DFT results

amorphous In-Ga-Zn oxide (In:Ga:Zn = 1:4:1), Ga atom (bonded to 4 O; 4.00 Å from the defect) at an O vacancy with one H 2.5 Å away (charge +1; as H on metal; the missing O was bonded to 3 Ga; the metals nearest to the vacant site are Ga at 1.8 Å, Ga at 2.2 Å, Ga at 2.3 Å, Zn at 2.8 Å and Ga at 3.1 Å) by HSE06 on r2SCAN geometries (remark: such values missed their lab check; a learned potential made the glass) -> gallium-71 quadrupolar coupling C_Q 16.3 MHz
amorphous-phase Ga$_{2}$O$_{3}$, Ga atom (bonded to 5 O; 3.08 Å from the defect) at interstitial H (charge -1; as H on metal; nearest metals Ga at 1.6 Å, Ga at 2.3 Å, Ga at 3.0 Å, Ga at 3.1 Å and Ga at 3.2 Å) by r2SCAN (remark: such values missed their lab check; a learned potential made the glass; usually not the lowest form at this charge) -> gallium-71 quadrupolar coupling C_Q 18.4 MHz, quadrupole asymmetry parameter η 0.65
amorphous In-Ga-Zn-O (In:Ga:Zn = 2:1:3), Ga atom (bonded to 4 O; 3.68 Å from the defect) at an O vacancy (charge +2; the missing O was bonded to 1 In, 1 Ga and 2 Zn; nearest metals Zn at 2.2 Å, Ga at 2.3 Å, Zn at 2.4 Å, In at 2.6 Å and Zn at 3.4 Å) by LAK on r2SCAN geometries (remark: such values missed their lab check; a learned potential made the glass) -> gallium-71 quadrupolar coupling C_Q 19.6 MHz
amorphous oxide of Ga and Zn in the atomic ratio 1:2, Ga atom (bonded to 5 O; 3.56 Å from the defect) at interstitial H (charge -1; as a hydroxyl; nearest metals Ga at 2.3 Å, Zn at 2.4 Å, Zn at 2.6 Å, Zn at 2.7 Å and Zn at 3.0 Å) by r2SCAN (remark: such values missed their lab check; a learned potential made the glass; metals trap two of the electrons, and in HSE06 such forms are almost never as stable as charge +1; includes a lasting rearrangement of the glass) -> gallium-71 quadrupolar coupling C_Q -24.8 MHz, quadrupole asymmetry parameter η 0.03
amorphous In-Ga-Zn oxide (In:Ga:Zn = 2:3:1), Ga atom (bonded to 4 O; to 5 O without the defect; 3.87 Å from the defect) at an O vacancy (charge 0; the missing O was bonded to 2 In and 2 Ga; nearest metals In at 1.9 Å, Ga at 1.9 Å, Ga at 2.4 Å, In at 2.4 Å and In at 3.6 Å) by LAK on r2SCAN geometries (remark: such values missed their lab check; a learned potential made the glass) -> gallium-71 quadrupolar coupling C_Q 28.6 MHz
amorphous-phase InGaZnO$_{4}$, Ga atom (bonded to 4 O; 3.73 Å from the defect) at interstitial H (charge +1; as a hydroxyl; nearest metals Ga at 2.6 Å, In at 2.7 Å, In at 2.7 Å, Ga at 3.0 Å and Zn at 3.4 Å) by r2SCAN (remark: such values missed their lab check; a learned potential made the glass; includes a lasting rearrangement of the glass) -> gallium-71 quadrupolar coupling C_Q 20.7 MHz, quadrupole asymmetry parameter η 0.36
amorphous In-Ga-Zn-O (In:Ga:Zn = 1:2:1), Ga atom (bonded to 4 O at 1.82 to 1.89 Å), pristine, quenched model 5 by LAK on r2SCAN geometries (remark: such values missed their lab check; a learned potential made the glass) -> gallium-71 quadrupolar coupling C_Q 19.6 MHz
amorphous oxide of In and Ga in the atomic ratio 1:5, Ga atom (bonded to 4 O; 2.53 Å from the defect) at interstitial H (charge -1; as a hydroxyl; nearest metals Ga at 2.3 Å, Ga at 2.5 Å, Ga at 2.6 Å, Ga at 2.7 Å and Ga at 2.7 Å) by r2SCAN (remark: such values missed their lab check; a learned potential made the glass; metals trap two of the electrons, and in HSE06 such forms are almost never as stable as charge +1; includes a lasting rearrangement of the glass) -> gallium-71 quadrupolar coupling C_Q -15.3 MHz, quadrupole asymmetry parameter η 0.55
amorphous oxide of Ga and Zn in the atomic ratio 2:1, Ga atom (bonded to 4 O; 3.52 Å from the defect) at an O vacancy (charge 0; the missing O was bonded to 2 Ga and 2 Zn; nearest metals Zn at 1.6 Å, Zn at 1.6 Å, Ga at 1.9 Å, Ga at 2.5 Å and Ga at 3.5 Å) by LAK on r2SCAN geometries (remark: such values missed their lab check; a learned potential made the glass; the sign means little, as η is near 1) -> gallium-71 quadrupolar coupling C_Q 11.8 MHz
amorphous oxide of Ga and Zn in the atomic ratio 1:1, Ga atom (bonded to 4 O; 3.84 Å from the defect) at interstitial H (charge +1; as a hydroxyl; nearest metals Ga at 2.3 Å, Ga at 2.3 Å, Zn at 2.4 Å, Ga at 2.7 Å and Zn at 3.0 Å) by LAK on r2SCAN geometries (remark: such values missed their lab check; a learned potential made the glass; includes a lasting rearrangement of the glass) -> gallium-71 quadrupolar coupling C_Q 12.1 MHz
amorphous oxide of Ga and Zn in the atomic ratio 5:1, Ga atom (bonded to 5 O at 1.85 to 1.99 Å), pristine, quenched model 7 by r2SCAN with semicore states (remark: such values missed their lab check; a learned potential made the glass) -> gallium-71 quadrupolar coupling C_Q 11.4 MHz
amorphous In-Ga-Zn-O (In:Ga:Zn = 1:3:2), Ga atom (bonded to 4 O; 3.69 Å from the defect) at interstitial H (charge -1; as H on metal; nearest metals Ga at 1.6 Å, Zn at 1.8 Å, Ga at 3.1 Å, In at 3.2 Å and Ga at 3.3 Å) by LAK on r2SCAN geometries (remark: such values missed their lab check; a learned potential made the glass; usually not the lowest form at this charge) -> gallium-71 quadrupolar coupling C_Q 14.6 MHz
amorphous In-Ga-Zn-O (In:Ga:Zn = 3:2:1), Ga atom (bonded to 4 O; 3.44 Å from the defect) at interstitial H (charge -1; as H on metal; nearest metals Zn at 1.8 Å, In at 1.8 Å, In at 2.7 Å, Zn at 3.3 Å and Zn at 3.3 Å) by HSE06 on r2SCAN geometries (remark: such values missed their lab check; a learned potential made the glass; usually not the lowest form at this charge) -> gallium-71 quadrupolar coupling C_Q 22.7 MHz
amorphous oxide of In and Ga in the atomic ratio 1:2, Ga atom (bonded to 4 O; to 5 O without the defect; 2.40 Å from the defect) at an O vacancy (charge +2; the missing O was bonded to 2 In and 2 Ga; nearest metals Ga at 2.3 Å, In at 2.4 Å, Ga at 2.4 Å, In at 2.4 Å and Ga at 3.3 Å) by LAK on r2SCAN geometries (remark: such values missed their lab check; a learned potential made the glass) -> gallium-71 quadrupolar coupling C_Q 4.2 MHz
amorphous oxide of In and Ga in the atomic ratio 2:1, Ga atom (bonded to 4 O; 3.86 Å from the defect) at an O vacancy holding two H (charge 0; as two H on metals; the missing O was bonded to 1 In and 2 Ga; nearest metals Ga at 1.9 Å, Ga at 2.0 Å, In at 2.5 Å, In at 3.1 Å and In at 3.3 Å) by HSE06 on r2SCAN geometries (remark: such values missed their lab check; a learned potential made the glass) -> gallium-71 quadrupolar coupling C_Q 30.6 MHz
amorphous In-Ga-Zn oxide (In:Ga:Zn = 3:1:1), Ga atom (bonded to 5 O at 1.88 to 2.16 Å), defect-free, quenched sample 5 by LAK on r2SCAN geometries (remark: such values missed their lab check; a learned potential made the glass) -> gallium-71 quadrupolar coupling C_Q 11.2 MHz
amorphous In-Ga oxide (In:Ga = 1:1), Ga atom (bonded to 4 O; 2.62 Å from the defect) at an O vacancy with one H 2.1 Å away (charge -1; as H on metal; the missing O was bonded to 2 In and 1 Ga; the metals nearest to the vacant site are Ga at 1.6 Å, In at 2.0 Å, In at 2.2 Å, In at 3.7 Å and Ga at 3.7 Å) by r2SCAN (remark: such values missed their lab check; a learned potential made the glass; it may ionize in a larger cell; metals trap two of the electrons, and in HSE06 such forms are almost never as stable as charge +1) -> gallium-71 quadrupolar coupling C_Q -19.4 MHz, quadrupole asymmetry parameter η 0.83